Computed values

amorphous SiO2 with 4.1×10¹⁴ OH/cm², reaction O-H* + MoO2Cl2 → O-MoO2Cl* + HCl at a full inhibitor layer of pivalic acid (bound by tBuCOOH + OH* → C5H9O2* + H2O; 2.8 per nm²), less one molecule per cell,, 1.45 nm² periodic slab model; optB88-vdW//r²SCAN+rVV10 (remark: not checked against measurements; one patch of a glass that a learned potential made; the slab has a lower form); transition-state energy (relative to the separated reactants): -0.01 eV; activation barrier (from the adsorbed state): 0.73 eV; reaction energy (from the separated reactants to the adsorbed products): -0.30 eV; reaction energy (from the separated reactants to the separated products): -0.19 eV